{"compound": "TiThBr8", "space_group": "P-43m", "method": "r²SCAN+rVV10 with independent particles and HSE06's gap, where absorption reaches 1 per μm", "photon energy at α = 1 × 10⁴ cm⁻¹ [eV]": 3.75}
{"compound": "MgS", "space_group": "F-43m", "method": "r²SCAN", "ΔHf [eV per atom]": -1.6, "measured": "MgS (rock-salt, Fm-3m): formation enthalpy -351 kJ/mol (298 K)"}
{"compound": "Pd2SrSi2", "space_group": "I4/mmm", "method": "PBEsol, at 300 K with vibrations", "PBEsol volume at 300 K including vibrational effects [Å³ per atom]": 18.34}
{"compound": "In2Au2La", "space_group": "I4/mmm", "method": "r²SCAN", "density [g cm⁻³]": 10.53, "E_coh per atom [eV per atom]": 3.82, "density of states at the Fermi level [per eV per atom]": 0.492}
{"compound": "Be11Pd2", "space_group": "R3m", "method": "r²SCAN, from the Fermi surface", "average unscreened plasma frequency [eV]": 3.20}
{"compound": "shandite-type Tl2Ni3S2", "method": "r²SCAN", "average volume per atom [Å³ per atom]": 17}
{"compound": "RbB2F7", "space_group": "P1", "method": "r²SCAN", "average volume per atom [Å³ per atom]": 15}
{"compound": "BiBr3", "space_group": "C2/m", "method": "r²SCAN+rVV10", "net magnetization [μB/atom]": 0.0}
{"compound": "LiTi2O6H3", "space_group": "Cm", "method": "r²SCAN", "density [g cm⁻³]": 2.99, "formation energy with respect to competing phases [meV atom⁻¹]": 2, "E_coh per atom [eV per atom]": 5.27}
{"compound": "Li2S2", "space_group": "P42/mnm", "method": "time-dependent LDA", "main peak position of the TDDFT energy-loss function [eV]": 17.2}
{"compound": "RbNbMoO6", "space_group": "R3m", "method": "r²SCAN, static, by perturbation theory", "static Kurtz–Perry effective NLO coefficient dKP [pm/V]": 26.14, "largest zero-frequency second-harmonic coefficient d for co-polarized fields [pm/V]": 34.88}
{"compound": "Al3ZnCa", "space_group": "I4mm", "method": "PBEsol with the coupling to phonons", "γ [mJ/(mol K²)]": 3.24}
{"compound": "AgYTe2", "space_group": "P3m1", "method": "HSE06", "computed band gap [eV]": 1.8}
{"compound": "CaGeO2(OH)2", "space_group": "Fdd2", "method": "r²SCAN", "ΔHf [eV per atom]": -2.0}
{"compound": "PdAg2I6", "space_group": "C2/m", "method": "r²SCAN", "ε_inf": 9.10}
{"compound": "YSnSbO6", "space_group": "Pna21", "method": "HSE06", "ΔHf [eV per atom]": -2.2}